Relaxed structures from a DFT study of the recoil ejection of MoF6S2 from the surface of a monolayer of MoS2, then modified (added F: 5.7 per nm²)

They can include metastable forms, forms that only their symmetry keeps from distorting, and reference structures, such as a clean host or a free molecule. Many lattices were held, and may come from another functional. Learned potentials proposed many of the starting structures, and made any amorphous part.

A slab (8 F, 16 Mo and 32 S atoms), relaxed in r2SCAN:
56
Lattice="12.6927 0 0 -6.3464 10.9922 0 0 0 22.3" pbc="T T F"
S 1.589 0.943 2.039
S 4.751 0.903 2.025
S 11.115 0.904 2.017
S 6.347 3.632 2.013
S 9.519 3.634 2.012
S 0.016 3.679 2.027
S 3.156 3.676 2.029
S -1.617 6.363 1.961
S 4.792 6.36 1.958
S 7.935 6.393 1.97
S 1.585 6.471 1.965
S 3.22 9.146 1.979
S -3.189 9.193 1.993
S -0.038 9.152 1.992
S 6.368 9.192 1.988
S 7.932 0.859 2.061
Mo 3.277 7.387 3.448
Mo -3.183 7.324 3.529
Mo 6.358 7.323 3.526
Mo -0.103 7.389 3.452
Mo -1.618 10.069 3.548
Mo 4.795 10.068 3.537
Mo -0.006 1.845 3.593
Mo 3.18 1.845 3.599
Mo 6.358 1.799 3.581
Mo 9.505 1.798 3.576
Mo -1.588 4.575 3.566
Mo 1.586 4.646 3.578
Mo 4.761 4.575 3.565
Mo 7.933 4.572 3.556
Mo -4.759 10.081 3.575
F 3.435 9.021 4.749
F -0.259 9.023 4.76
S 7.931 0.733 5.018
S 1.588 6.62 5.012
S 1.584 0.92 5.144
S 4.774 0.875 5.143
S 11.095 0.872 5.13
S 0.007 3.707 5.138
S 3.166 3.709 5.138
S 6.353 3.657 5.116
S 9.511 3.654 5.116
S -1.587 6.436 5.086
S 4.761 6.437 5.083
S 7.932 6.417 5.104
S -3.17 9.145 5.109
S 6.341 9.145 5.106
F 2.862 10.259 7.113
F 0.385 10.238 7.256
F 9.339 1.835 7.477
F 6.85 2.03 7.569
Mo 7.988 0.549 7.775
S 11.594 0.322 8.881
F 7.189 0.389 9.453
S 9.887 0.157 9.626
F 9.503 1.582 10.363
